Calculated properties

[HISS] Sc2Mn3Zn3Cd (Cm) (remark: doubtful: it includes the strain energy of another functional's geometry): ΔH_mix relative to Sc₂Mn₃Zn₄ (Fmmm) and Sc₂Mn₃Cd₄ (Fmmm) = 222.8 meV per atom